A top Al atom (originally bonded to 3 O) carrying 2 CF3COO (the surface has 2 H on its O atoms) on Al2O3(0001) (α phase, bare surface) (1.37 nm² cell) was studied in r²SCAN+rVV10 (remark: a state may be metastable), where its QTAIM charge of the Al atom equals 2.60 e, its Q_Bader(ligands, total) equals -1.79 e, its distance the Al atom is displaced outwards equals 0.98 Å, its shortest aluminum–surface bond length equals 1.74 Å and its residual coordination number of the Al atom to the surface equals 3.